Computed values

non-crystalline In-Zn oxide of metal composition In:Zn = 1:1, O atom (bonded to 2 In and 2 Zn; 3.88 Å from the defect) at an O vacancy (charge +2; the missing O was bonded to 2 In and 2 Zn; nearest metals Zn at 2.4 Å, In at 2.5 Å, Zn at 2.7 Å, In at 2.8 Å and Zn at 2.9 Å) by LAK on r2SCAN geometries (remark: such values missed their lab check; a learned potential made the glass) => quadrupole coupling C_Q of ¹⁷O -2.76 MHz
amorphous Ga-Zn oxide (Ga:Zn = 1:2), O atom (bonded to 1 Ga and 2 Zn; to 4 Zn without the defect; 2.45 Å from the defect) at interstitial H (charge -1; as a hydroxyl; nearest metals Ga at 2.4 Å, Ga at 2.5 Å, Zn at 2.8 Å, Ga at 2.8 Å and Zn at 3.3 Å) by HSE06 on r2SCAN geometries (remark: such values missed their lab check; a learned potential made the glass; it may ionize in a larger cell; metals trap two of the electrons, and in HSE06 such forms are almost never as stable as charge +1; includes a lasting rearrangement of the glass) => quadrupole coupling C_Q of ¹⁷O 2.39 MHz
amorphous phase of In-Ga-Zn-O with 2:1:2 cation stoichiometry, O atom (bonded to 1 Ga and 2 Zn; to 1 In, 1 Ga and 2 Zn without the defect; 3.37 Å from the defect) at an O vacancy (charge 0; the missing O was bonded to 3 In and 1 Zn; nearest metals In at 1.7 Å, Zn at 1.8 Å, In at 2.1 Å, In at 2.6 Å and Zn at 3.5 Å) by HSE06 on r2SCAN geometries (remark: such values missed their lab check; a learned potential made the glass) => quadrupole coupling C_Q of ¹⁷O 2.73 MHz
amorphous Ga-Zn oxide (Ga:Zn = 1:5), O atom (bonded to 4 Zn; 3.17 Å from the defect) at an O vacancy (charge +2; the missing O was bonded to 1 Ga and 2 Zn; nearest metals Ga at 1.8 Å, Zn at 2.1 Å, Zn at 2.5 Å, Zn at 3.2 Å and Zn at 3.6 Å) by r2SCAN (remark: such values missed their lab check; a learned potential made the glass) => quadrupole coupling C_Q of ¹⁷O -1.58 MHz, field-gradient asymmetry η 0.31
non-crystalline In-Ga oxide of metal composition In:Ga = 2:1, O atom (bonded to 3 In and 1 Ga; 2.72 Å from the defect) at an O vacancy (charge +2; the missing O was bonded to 3 In; nearest metals In at 2.2 Å, In at 2.3 Å, In at 2.5 Å, In at 3.4 Å and In at 3.4 Å) by r2SCAN (remark: such values missed their lab check; a learned potential made the glass) => quadrupole coupling C_Q of ¹⁷O -2.53 MHz, field-gradient asymmetry η 0.44
non-crystalline In-Ga oxide of metal composition In:Ga = 3:1, O atom (bonded to 3 In and 1 Ga; to 2 In and 1 Ga without the defect; 3.97 Å from the defect) at interstitial H (charge -1; as H on metal; nearest metals In at 1.8 Å, Ga at 2.1 Å, In at 2.7 Å, In at 2.9 Å and In at 3.3 Å) by LAK on r2SCAN geometries (remark: such values missed their lab check; a learned potential made the glass; usually not the lowest form at this charge) => quadrupole coupling C_Q of ¹⁷O 3.25 MHz
amorphous In-Ga-Zn oxide (In:Ga:Zn = 3:1:2), O atom (neighbours Zn at 1.97 Å (which has 4 O), In at 2.10 Å (6 O), In at 2.19 Å (4 O), In at 2.42 Å (7 O); 3.58 Å from the defect) at an O vacancy (charge 0; the missing O was bonded to 3 In and 1 Ga; nearest metals In at 1.9 Å, In at 2.1 Å, In at 2.3 Å, Ga at 2.9 Å and Zn at 3.3 Å) by r2SCAN (remark: such values missed their lab check; a learned potential made the glass) => quadrupole coupling C_Q of ¹⁷O 2.29 MHz, field-gradient asymmetry η 0.49
amorphous phase of In-Ga-Zn-O with 1:4:1 cation stoichiometry, O atom (bonded to 1 In and 2 Ga at 1.83 to 2.18 Å), pristine, quenched model 6 by HSE06 on r2SCAN geometries (remark: such values missed their lab check; a learned potential made the glass) => quadrupole coupling C_Q of ¹⁷O -4.93 MHz
non-crystalline Ga-Zn oxide of metal composition Ga:Zn = 1:1, O atom (bonded to 2 Ga and 2 Zn; 2.67 Å from the defect) at interstitial H (charge -1; as H on metal; nearest metals Ga at 1.6 Å, Zn at 2.1 Å, Ga at 2.9 Å, Zn at 3.0 Å and Zn at 3.3 Å) by HSE06 on r2SCAN geometries (remark: such values missed their lab check; a learned potential made the glass; usually not the lowest form at this charge; the sign means little, as η is near 1) => quadrupole coupling C_Q of ¹⁷O -3.31 MHz
amorphous In-Ga oxide (In:Ga = 1:5), O atom (bonded to 3 Ga at 1.88 to 1.96 Å), defect-free, quenched sample 4 by HSE06 on r2SCAN geometries (remark: such values missed their lab check; a learned potential made the glass) => quadrupole coupling C_Q of ¹⁷O 6.96 MHz
amorphous phase of In-Ga-Zn-O with 3:1:1 cation stoichiometry, O atom (bonded to 2 In, 1 Ga and 1 Zn; 4.00 Å from the defect) at interstitial H (charge -1; as H on metal; nearest metals In at 1.9 Å, In at 2.0 Å, Zn at 2.7 Å, Ga at 2.9 Å and In at 3.4 Å) by HSE06 on r2SCAN geometries (remark: such values missed their lab check; a learned potential made the glass; usually not the lowest form at this charge) => quadrupole coupling C_Q of ¹⁷O 2.86 MHz
amorphous In-Ga-Zn oxide (In:Ga:Zn = 1:3:6), O atom (bonded to 1 In, 1 Ga and 2 Zn at 1.87 to 2.15 Å), defect-free, quenched sample 8 by r2SCAN (remark: such values missed their lab check; a learned potential made the glass) => quadrupole coupling C_Q of ¹⁷O 2.58 MHz, field-gradient asymmetry η 0.59
non-crystalline In-Zn oxide of metal composition In:Zn = 1:2, O atom (bonded to 2 In and 1 Zn; to 3 In and 1 Zn without the defect; 3.00 Å from the defect) at an O vacancy holding one H (charge +1; as H on metal; the missing O was bonded to 1 In and 3 Zn; nearest metals Zn at 1.9 Å, Zn at 1.9 Å, In at 2.4 Å, Zn at 2.8 Å and In at 3.0 Å) by LAK on r2SCAN geometries (remark: such values missed their lab check; a learned potential made the glass; includes a lasting rearrangement of the glass) => quadrupole coupling C_Q of ¹⁷O -3.41 MHz
amorphous phase of In-Ga-Zn-O with 2:1:3 cation stoichiometry, O atom (bonded to 2 In and 2 Zn; 3.61 Å from the defect) at interstitial H (charge +1; as a hydroxyl; nearest metals Ga at 2.2 Å, Zn at 2.4 Å, Zn at 2.6 Å, Ga at 2.9 Å and In at 2.9 Å) by HSE06 on r2SCAN geometries (remark: such values missed their lab check; a learned potential made the glass) => quadrupole coupling C_Q of ¹⁷O 3.22 MHz
amorphous phase of In-Ga-Zn-O with 3:2:1 cation stoichiometry, O atom (bonded to 4 In; 3.04 Å from the defect) at an O vacancy (charge 0; the missing O was bonded to 2 In and 1 Ga; nearest metals In at 1.5 Å, In at 1.8 Å, Ga at 2.2 Å, In at 3.6 Å and Ga at 3.7 Å) by r2SCAN (remark: such values missed their lab check; a learned potential made the glass; the structure isn't a minimum in HSE06; the sign means little, as η is near 1) => quadrupole coupling C_Q of ¹⁷O -2.07 MHz, field-gradient asymmetry η 0.91
non-crystalline In-Zn oxide of metal composition In:Zn = 1:5, O atom (bonded to 4 Zn; 3.04 Å from the defect) at an O vacancy holding one H (charge +1; as H on metal; the missing O was bonded to 2 In and 2 Zn; nearest metals Zn at 2.0 Å, Zn at 2.0 Å, In at 2.2 Å, In at 2.9 Å and Zn at 3.2 Å) by r2SCAN (remark: such values missed their lab check; a learned potential made the glass; the sign means little, as η is near 1) => quadrupole coupling C_Q of ¹⁷O -1.38 MHz, field-gradient asymmetry η 0.91
non-crystalline Ga-Zn oxide of metal composition Ga:Zn = 5:1, O atom (bonded to 3 Ga and 1 Zn at 1.88 to 2.20 Å), pristine, quenched model 4 by r2SCAN (remark: such values missed their lab check; a learned potential made the glass) => quadrupole coupling C_Q of ¹⁷O 4.26 MHz, field-gradient asymmetry η 0.30
In2O3 in the amorphous state, O atom (bonded to 4 In; 3.48 Å from the defect) at interstitial H (charge -1; as a hydroxyl; nearest metals In at 2.4 Å, In at 2.6 Å, In at 2.6 Å, In at 2.9 Å and In at 2.9 Å) by r2SCAN (remark: such values missed their lab check; a learned potential made the glass; it may ionize in a larger cell; metals trap two of the electrons, and in HSE06 such forms are almost never as stable as charge +1; includes a lasting rearrangement of the glass) => quadrupole coupling C_Q of ¹⁷O 2.51 MHz, field-gradient asymmetry η 0.43
non-crystalline In-Ga oxide of metal composition In:Ga = 1:1, O atom (bonded to 2 In and 1 Ga at 1.84 to 2.24 Å), pristine, quenched model 6 by HSE06 on r2SCAN geometries (remark: such values missed their lab check; a learned potential made the glass) => quadrupole coupling C_Q of ¹⁷O 4.76 MHz
amorphous In-Ga-Zn oxide (In:Ga:Zn = 1:2:1), O atom (bonded to 2 Ga and 1 Zn; 3.09 Å from the defect) at interstitial H (charge -1; as H on metal; nearest metals Zn at 1.6 Å, Ga at 1.9 Å, Ga at 3.0 Å, Ga at 3.1 Å and Ga at 3.2 Å) by HSE06 on r2SCAN geometries (remark: such values missed their lab check; a learned potential made the glass; usually not the lowest form at this charge; the sign means little, as η is near 1) => quadrupole coupling C_Q of ¹⁷O 5.25 MHz
amorphous Ga-Zn oxide (Ga:Zn = 2:1), O atom (bonded to 2 Ga and 2 Zn; to 1 Ga and 2 Zn without the defect; 2.59 Å from the defect) at interstitial H (charge -1; as a hydroxyl; nearest metals Ga at 2.4 Å, Ga at 2.4 Å, Ga at 2.7 Å, Zn at 2.8 Å and Ga at 3.1 Å) by LAK on r2SCAN geometries (remark: such values missed their lab check; a learned potential made the glass; metals trap two of the electrons; includes a lasting rearrangement of the glass) => quadrupole coupling C_Q of ¹⁷O -2.88 MHz
amorphous phase of In-Ga-Zn-O with 2:3:1 cation stoichiometry, O atom (bonded to 2 Ga and 1 Zn at 1.83 to 1.96 Å), pristine, quenched model 3 by r2SCAN (remark: such values missed their lab check; a learned potential made the glass) => quadrupole coupling C_Q of ¹⁷O 4.99 MHz, field-gradient asymmetry η 0.38
amorphous In-Ga-Zn oxide (In:Ga:Zn = 10:1:1), O atom (bonded to 3 In at 2.03 to 2.12 Å), defect-free, quenched sample 5 by r2SCAN (remark: such values missed their lab check; a learned potential made the glass) => quadrupole coupling C_Q of ¹⁷O 4.57 MHz, field-gradient asymmetry η 0.05
amorphous In-Zn oxide (In:Zn = 1:3), O atom (bonded to 1 In and 3 Zn; 3.77 Å from the defect) at two interstitial H from a split H2 (charge 0; as one H on metal and a hydroxyl; the metals nearest to either H are Zn at 1.6 Å, Zn at 1.7 Å, Zn at 2.5 Å, Zn at 2.5 Å and In at 2.7 Å) by LAK on r2SCAN geometries (remark: such values missed their lab check; a learned potential made the glass; includes a lasting rearrangement of the glass) => quadrupole coupling C_Q of ¹⁷O 5.05 MHz